First-principles data

Calculations on cubic ordered Ga$_{0.25}$In$_{0.75}$N (P$\bar{4}$3m) with DFT (PBE) yield an a of 4.925 Å.
With PET-MAD-S 1.6 (machine-learned potential), we obtain for trigonal Ga$_{3}$InAs$_{2}$Sb$_{2}$ (P3m1) a lowest optical phonon frequency at Γ (imaginary shown as negative) of 33.96 cm-1.
Calculations on a cubic Ga$_{2}$RuLi(110) slab (Fm$\bar{3}$m) (10.7 Å thick layer) with PET-OMAD-S (machine-learned potential) yield a surface energy per unit area of 1.08 J m⁻².
Calculations on a 2D sheet of rhombohedral B$_{2}$CTe (R3m) (thickness of 3 layers) with optB86b-vdW yield a computed energy gap of 0.00 eV.
Calculations on a trigonal ordered Mg$_{0.5}$Cd$_{0.5}$Te(11$\bar{2}$0) slab (P3m1) (9.1 Å thick layer) with HSE06@PBE yield an electron affinity (EA) of 3.28 eV.
With SevenNet-l3i5 (machine-learned potential), we obtain for rhombohedral Zn$_{2}$Cd$_{2}$SeTe$_{3}$ (R3m) an elastic stiffness c44 of 13.16 GPa.
Calculations on a tetragonal HfO$_{2}$(100) slab (P4$_{2}$/nmc) (3.6 Å thick layer) with HSE06@PBE yield a computed energy gap of 5.69 eV. In experiments on HfO2 (phase not stated), the band gap is 6.0 eV (gate oxide).
With SevenNet-l3i5 (machine-learned potential), we obtain for Sc4AlGaN6 (Cm) a volume per atom of 12.7 Å³ per atom.